Calculated properties

## C (C2/m, #12), neutral vacancy (VC) (site 2 of 2), 36-atom cell, from the pure elements
PET-OMat-S (machine-learned potential) results
remark: doubtful: it includes the strain energy of another functional's geometry
formation enthalpy: 7.40 eV